Simulation summary

When hexagonal Cl2FeN2V (P-6m2, no. 187) (+2% uniaxial strain along [1-100]) is calculated with rev-vdW-DF2, the DOS near E_F (about ±0.2 eV) is 0.453 states/eV per atom, the spin polarization near E_F is 18.86 %, the largest local spin magnetic moment μ_spin is 3.406 Bohr magnetons, the strain energy is 2.746 meV per atom and the longitudinal stress in uniaxial tension (+) or compression (−) is 2.981 GPa.